aqueous [FeCl3(OH)]⁻, tetrahedral, sextet / B3LYP-D4/C-PCM with 12 explicit outer waters / average bond distance r(Fe–Cl): 2.255 angstrom / average Fe–O distance to the hydroxo ligands: 1.829 angstrom / number of H-bonds donated by the solute to the outer waters: 1 / number of solute–outer water hydrogen bonds with the solute as acceptor: 5
aqueous species FeCl₃(OH)²⁻, tetrahedral, quintet / B3LYP-D4/C-PCM with 12 explicit outer waters / average bond distance r(Fe–Cl): 2.398 angstrom / average Fe–O distance to the hydroxo ligands: 1.932 angstrom / number of H-bonds donated by the solute to the outer waters: 1 / number of solute–outer water hydrogen bonds with the solute as acceptor: 8